Simulation summary

With RPBE, we obtain for W on Al's site in CuAl (C2/m) (the 4i Al site whose nearest neighbor is Cu at 2.50 Å, cell with β = 125°) (remark: not checked against measurements) a ΔEf relative to the most stable W site (Cu-rich limit set by E_f = 0 for a native defect) of 1.37 eV, a ΔEf relative to the most stable W site (Al-rich limit set by E_f = 0 for a native defect) of 2.17 eV and a defect formation energy relative to the lowest-energy W site, with chemical potentials halfway between their extremes of 1.77 eV.

Calculations on a Hf vacancy next to a F atom occupying an O lattice site in monoclinic HfO2 (charge -3, on the O site with 3 Hf at 2.04 to 2.14 Å, atom: F with 2 Hf at 2.06 to 2.16 Å and 2 O at 2.49 to 2.67 Å, part of the defect) with PBEsol ΔSCF on r2SCAN geometries (remark: such values missed their lab check, which had only other elements) yield a ΔEB(F 1s) relative to F_O (q = +1) of -1.90 eV.

Calculations on a free-standing 1.9 nm thick (10-10) film of Os (P63/mmc) (16 atomic layers, both faces Os-terminated and cut 0.79 Å above the next layer, 300 K, current along [0001]) with RPBE on rescaled r2SCAN geometries (remark: not checked against measurements; functionals differ widely on its moments) yield a width-normalized ballistic conductance of 23.0 G₀/nm, a specific ballistic conductance Gb/A of 0.932 ×10¹⁵ S/m², a ballistic conductance per unit area relative to bulk of 0.659, a σ/σ_bulk (same constant τ) of 0.455 and a majority-spin fraction of the ballistic conductance of 52 %.

Calculations on an O atom (bonded to 4 Zn; 2.60 Å from the defect) at interstitial H (charge -1; as a hydroxyl; nearest metals Ga at 2.3 Å, Zn at 2.4 Å, Ga at 2.7 Å, Ga at 2.8 Å and Zn at 2.9 Å) in amorphous Ga-Zn-O with Ga:Zn = 1:2 with LAK on r2SCAN geometries (remark: such values missed their lab check; a learned potential made the glass; metals trap two of the electrons, and in HSE06 such forms are almost never as stable as charge +1) yield a ¹⁷O C_Q of 4.90 MHz.

With HSE06 (relaxed in HSE06), we obtain for amorphous In-Ga-O (In:Ga = 2:1) containing one interstitial N2 molecule (next to a void, where at charge 0 it settles as molecular N2, both N atoms lacking metal bonds, Fermi level at the bottom of the conduction band, N2 gas as the reference state) (remark: a learned potential made the glass; not checked against measurements; without dispersion; one site in one model) an energy of formation for charge state 0 of 1.96 eV.

With r2SCAN-D4//ωB97X-D3(BJ), we obtain for gas-phase CFBrI fragmenting into CFI and atomic bromine (remark: not checked against measurements) a BDE(0 K) of 2.29 eV.

With r²SCAN, we obtain for the Ti_Ir–O_Ir pair (with O off-center) in Ir (Fm-3m, no. 225) (2.81 Å pair in a 108-site cell, parent sites 2.72 Å apart, 1 host atom common to both first shells, O–Ir coordination number 3) a relaxation volume difference ΔΩ_rel (pair minus sum of isolated defects) of 0.1 Å3, a maximum host-atom displacement of 0.12 Å, a Ti Bader charge of 1.59 e, a shortest titanium-iridium distance of 2.66 Å, a distance of the titanium atom from its nominal lattice position of 0.07 Å and an O Bader charge of -0.81 e.

With HSE, we obtain for intralayer interstitial Li in free-standing monolayer MoSe2 (2H phase) (remark: the same atoms are lower as another defect; the spin is unsure; such sites, shapes and spins missed their lab check) an overall spin moment when the charge is 0 of 3 μB and an overall spin moment when the charge is -1 of 2 μB.

With r²SCAN, we obtain for a vacancy of O next to interstitial H in HfZrO4 (Pc) (polar orthorhombic phase, Hf and Zr in alternate (001) planes, charge -1, at a 4-fold site of O, C1 symmetry, atom: the defect's H, with 1 Hf, 2 Zr and 3 O as neighbours) a largest eigenvalue of the on-site force-constant matrix (all other atoms held fixed) of 9.36 eV/Å², a self-force constant along the middle principal axis with the rest of the lattice frozen of 4.58 eV/Å², an on-site force constant along the softest direction (all other atoms fixed) of 1.16 eV/Å² and an EZP(H) − EZP(D) in the harmonic approximation of 58 meV.

Calculations on the etch step (*O)2SiF(OH) + HF(g) → (*O)SiF2(OH) + *OH (HF breaking the Si-O back bond) on α-quartz SiO2(0001) with 9.7 geminal silanols per nm² (1.44 nm² cell) with HSE06-D3(BJ)//r2SCAN+rVV10 (remark: r2SCAN+rVV10 missed its lab check on barriers) yield an activation energy Ea, referenced to the adsorbed state of 1.75 eV, a transition-state energy relative to the separated reactants of 1.23 eV and a transition-state energy relative to the final state, ETS − EFS of 1.20 eV.

With r²SCAN, we obtain for an O atom (bonded to 2 In and 1 Ga; 3.59 Å from the defect) at interstitial H (charge -1; as a hydroxyl; nearest metals Zn at 2.3 Å, Zn at 2.5 Å, Ga at 2.6 Å, Zn at 2.6 Å and Ga at 2.7 Å) in amorphous InGaZnO4 (remark: such values missed their lab check; a learned potential made the glass; metals trap two of the electrons, and in HSE06 such forms are almost never as stable as charge +1) a ¹⁷O C_Q of 5.14 MHz and an EFG asymmetry parameter η of 0.57.

Calculations on CH4/β-Si3N4(0001) (clean surface) (coverage 0.67 per nm², reacted: split into CH3 (on Si) and H (on N), 1 C-H bond opened) with r2SCAN+rVV10 (remark: not checked against measurements; the surface is metastable, as it has a lower form; other products may be lower) yield an energy of reactive adsorption from the gas phase, negative for exothermic adsorption of -1.89 eV.

Calculations on (Mg + F)-doped rutile TiO2 (16-f.u. cell, 1 Ti replaced with Mg, 2 O replaced with F) (lowest arrangement found, stress-free, space group C2/m, the ideal rutile cell's axes a ≤ b, single domain at 0 K and fixed strain) with LDA (remark: the same calculation in r2SCAN+rVV10 missed its lab check; functionals disagree on whether it's polar; the soft mode is very sensitive to the pseudopotentials; undoped rutile TiO2 comes out much too soft) yield an εr along b between E = −1 and +1 MV/cm of 122, a b-axis polarization induced by an electric field of 1 MV/cm of 10.72 μC/cm2 and an energy storage density at 1 MV/cm along b of 5.03 J/cm³.

Calculations on PH(ads) on RuAl(100) with Al termination with rev-vdW-DF2 (remark: this method missed its lab check) yield an energy of formation from PH3(g) and H2(g) of -0.82 eV.

With RPBE, we obtain for the Ru(0001)/LaSi2(100) contact with hcp Ru below and ThSi2-type LaSi2 above (lower crystal first, 30:3 ratio of surface cells, max. strain 1.5%, 26° between close-packed directions of adjacent crystals) (remark: the same calculation in r2SCAN missed its lab check; an idealized interface) a Ru/LaSi2 work of adhesion, Ru lower and LaSi2 upper of 2.43 J m⁻².

With HSE06 ΔSCF on r2SCAN geometries, we obtain for an In atom (neighbours O at 2.10, 2.14, 2.16, 2.18, 2.19 and 2.27 Å; nearest metal Ga at 3.10 Å; 3.06 Å from the defect) at interstitial H (charge +1; as a hydroxyl; nearest metals Ga at 2.4 Å, Ga at 2.5 Å, In at 2.6 Å, In at 2.9 Å and In at 3.1 Å) in amorphous In-Ga-O with In:Ga = 1:2 (remark: not checked against measurements; a learned potential made the glass; without the cell's charged background, about 0.2 eV higher per unit of positive charge) an In 3d binding energy relative to the average for indium in the defect-free film of -0.14 eV.

With r2SCAN-D4//ωB97X-D3(BJ), we obtain for the removal of PH3 from gaseous Ru(CO)(PH3) to leave Ru(CO) (remark: not checked against measurements; a ground state's spin is unsure) a BDE(0 K) of 1.37 eV.

With r²SCAN, we obtain for the H interstitial next to a N vacancy in wurtzite GaN (P6_3mc, no. 186) (total magnetic moment 0 μB for q = +2 and 1 μB for q = +1) (remark: one charge is never the lowest (negative U)) a ΔQ (+2/+1) of 2.99 amu^½ Å and a peak atomic displacement for the +2/+1 charge-state pair of 0.79 Å.

With r2SCAN+rVV10, we obtain for the reaction SiH2(NEt2)2 → C8H21N2Si* + H* (by C-H scission; SiH2(NEt2)2 = bis(diethylamino)silane) at a full inhibitor layer of butanethiol (bound by BuSH → C4H9S* + ½ H2; 5.9 per nm²) on bare Mo(110) (1.54 nm² cell) (remark: not checked against measurements; from a constrained structure, not a true saddle) a transition-state energy relative to the separated reactants of 4.57 eV, an activation energy Ea referenced to the adsorbed state of 5.09 eV and a ΔETS, inhibited minus uninhibited surface, each at its best site of 7.52 eV.

With PBE0-D3(BJ)//ωB97X-D3(BJ), we obtain for the gas-phase dissociative ionization e⁻ + SiH3(iPr) → SiH3⁺ + iPr + 2 e⁻ (remark: not checked against measurements) a 0 K thermochemical threshold energy of 11.46 eV.

With r2SCAN+rVV10, we obtain for wurtzite AlN with 33.3% Dy on the cation sublattice (stress-free, Al32Dy16N48 SQS supercell, one configuration) a mean Bader net atomic charge on aluminum of 2.48 e, a mean Bader net atomic charge on dysprosium of 1.86 e and a mean Bader net atomic charge on nitrogen of -2.28 e.

With r2SCAN+rVV10, we obtain for Mn cluster with 5 atoms on Ru(0001) (most stable 3D or vertical isomer) a smallest Mn-Mn separation within the cluster of 2.54 Å, a minimum distance to surface Ru atoms of 2.50 Å, a sum of the Bader charges of the cluster atoms of 1.71 e, a net spin magnetisation of the cluster by Hirshfeld partitioning of 5.3 μB and an adhesion energy relative to the free cluster frozen in its supported geometry (positive = bound) of 11.73 eV.

Calculations on the reaction MoCl4(g) + SiH2Cl2(g) → Mo(SiHCl2)Cl3(g) + HCl(g) with transition-state theory with Eckart tunneling on r2SCAN-D4//ωB97X-D3(BJ) (ωB97X-V for some structures) (remark: not checked against measurements) yield a base-10 logarithm of the limiting high-pressure rate constant k∞ in cm³ molecule⁻¹ s⁻¹ at 100 °C of -31.7, a base-10 logarithm of the limiting high-pressure rate constant k∞ in cm³ molecule⁻¹ s⁻¹ at 200 °C of -28.0, a base-10 logarithm of the limiting high-pressure rate constant k∞ in cm³ molecule⁻¹ s⁻¹ at 300 °C of -25.5 and a base-10 logarithm of the limiting high-pressure rate constant k∞ in cm³ molecule⁻¹ s⁻¹ at 400 °C of -23.7.

Calculations on an extra Ru atom in amorphous Ru46W28N26 (relaxed from the largest voids, mean over sites) with RPBE on r2SCAN geometries (remark: not checked against measurements; a learned potential made the glass; the glass settled further at some sites) yield a solution energy relative to bulk Ru of 0.95 eV.